DFT results

Nb₁₀CoIr intermetallic (space group C2/m) was studied in HSE12s (remark: doubtful: the cell and its end members may not have kept one structure), where its energy of mixing from Nb5Ir and Nb5Co in the Cmmm structure equals -6.408 meV/atom.